Computed values

Calculations on substitutional manganese on the gallium site in CdGaSbSe (R3m) (in the growth environment that most promotes this defect) with r2SCAN+rVV10 with HSE06 band edges yield an E_form (EF at midgap) of 0.90 eV.
With r2SCAN with HSE06 band edges, we obtain for substitutional sulfur on the oxygen site in B1 BaO (in the growth environment that most promotes this defect) an E_form (EF at midgap) of 1.24 eV.
Calculations on Y on Sc's site in YSc2N3 (P-3m1) (in the growth that favours it most) with r2SCAN with HSE06 band edges yield an E_form (EF at midgap) of 0.23 eV.
Calculations on substitutional niobium on the silicon site in Si5O(PO4)6 (R-3) (Wyckoff 6c, x = 0, y = 0, z = 0.18, in the chemical potential limit that most favors the defect) with r2SCAN with HSE06 band edges yield an E_form (EF at midgap) of 1.37 eV.
Calculations on W on Nb's site in Li3NbO4 (P2/c) (in the growth that favours it most) with r2SCAN with HSE06 band edges (remark: further charges may be stable) yield an E_form (EF at midgap) of -0.89 eV.
With r2SCAN with HSE06 band edges, we obtain for Mn on Sn's site in Sr6SnO8 (Fm-3m) (in the growth that favours it most) (remark: further charges may be stable) an E_form (EF at midgap) of 1.09 eV.
Calculations on substitutional tungsten on the tantalum site in gamma-TaON (Wyckoff 4i, x = 0.19, y = 0, z = 0.8, growth conditions giving the defect its lowest formation energy) with r2SCAN with HSE06 band edges yield an E_form (EF at midgap) of 0.07 eV.
Calculations on Sb on Sn's site in SrSnTeO6 (P312) (in the growth that favours it most) with r2SCAN with HSE06 band edges (remark: further charges may be stable) yield an E_form (EF at midgap) of -0.50 eV.
With r2SCAN with HSE06 band edges, we obtain for substitutional chromium on the antimony site in Bi3SbO7 (P-1) (1a site, fractional coordinates 0, 0, 0, growth limit where the defect forms most readily) an E_form (EF at midgap) of 0.68 eV.
Calculations on substitutional manganese on the zinc site in BaZnO2 (P3121) (in the growth environment that most promotes this defect) with r2SCAN with HSE06 band edges yield an E_form (EF at midgap) of 0.23 eV.
Calculations on Ni on In's site in In4As3P (P-43m) (in the growth that favours it most) with r2SCAN+rVV10 with HSE06 band edges (remark: further charges may be stable) yield an E_form (EF at midgap) of 2.06 eV.
Calculations on interstitial titanium in tetragonal BaTiO3 (in the growth environment that most promotes this defect) with r2SCAN with HSE06 band edges (remark: further charges may be stable; By its imaginary polar vibration the perfect crystal would distort at 0 K, and these numbers are for the undistorted form) yield an E_form (EF at midgap) of -1.77 eV.
With r2SCAN with HSE06 band edges, we obtain for antisite cadmium on the magnesium sublattice in MgCd3O4 (P-43m) (in the growth environment that most promotes this defect) an E_form (EF at midgap) of -0.08 eV.
Calculations on substitutional niobium on the titanium site in TiGe2O6 (C2/c) (in the growth environment that most promotes this defect) with r2SCAN with HSE06 band edges (remark: further charges may be stable) yield an E_form (EF at midgap) of -0.90 eV.
With r2SCAN+rVV10 with HSE06 band edges, we obtain for substitutional manganese on the antimony site in Sb2S3 (C2/m) (Wyckoff 4i, x = 0.25, y = 0, z = 0.68, growth conditions giving the defect its lowest formation energy) an E_form (EF at midgap) of 0.58 eV.
With r2SCAN with HSE06 band edges, we obtain for substitutional chlorine on the oxygen site in Li5TlO4 (P42/nmc) (at (0.25, 0.64, 0.02), Wyckoff 8g, synthesis conditions most conducive to this defect) (remark: further charges may be stable) an E_form (EF at midgap) of 0.49 eV.
Calculations on substitutional oxygen on the fluorine site in Ag2TiF6 (P42/mnm) (Wyckoff position 8j (0.32, 0.32, 0.37), chemical potential limit giving the lowest defect formation energy) with r2SCAN with HSE06 band edges (remark: further charges may be stable) yield an E_form (EF at midgap) of 0.90 eV.
With r2SCAN+rVV10 with HSE06 band edges, we obtain for interstitial hydrogen in Ba3Sr3Sb2N2 (P63/mmc) (in the growth environment that most promotes this defect) an E_form (EF at midgap) of 0.17 eV.
Calculations on W on Sb's site in K2AgSb3O9 (Pn-3) (in the growth that favours it most) with r2SCAN with HSE06 band edges (remark: further charges may be stable) yield an E_form (EF at midgap) of 0.78 eV.
With r2SCAN with HSE06 band edges, we obtain for substitutional manganese on the scandium site in YScO2Se (P21/m) (in the growth environment that most promotes this defect) an E_form (EF at midgap) of 0.99 eV.
Calculations on substitutional aluminum on the hafnium site in Hf3SnO8 (P2) (Wyckoff 1c, x = 0.5, y = 0.5, z = 0, in the chemical potential limit that most favors the defect) with r2SCAN with HSE06 band edges yield an E_form (EF at midgap) of 0.77 eV.
Calculations on Ti on Nb's site in GeNb2O6 (Cc) (site 4a at 0.16 0.25 0.38, in the growth that favours it most) with r2SCAN with HSE06 band edges yield an E_form (EF at midgap) of 0.73 eV.
Calculations on substitutional manganese on the cadmium site in KCdSb (P4/nmm) (in the growth environment that most promotes this defect) with r2SCAN+rVV10 with HSE06 band edges yield an E_form (EF at midgap) of 0.16 eV.
Calculations on interstitial hydrogen in Ca2NF (Fd-3m) (in the growth environment that most promotes this defect) with r2SCAN with HSE06 band edges yield an E_form (EF at midgap) of 0.12 eV.